Formula	System	Theory	Remark	Segregation energy from the same sort of site in bulk RuAl (negative if bound) (most stable site) [eV]
Cu-for-Ru substitution at the Σ7 [-111] (321) symmetrical tilt GB of RuAl (CsCl prototype)	areal solute density 1.0 atoms/nm²	PBEsol	not checked against measurements	-0.62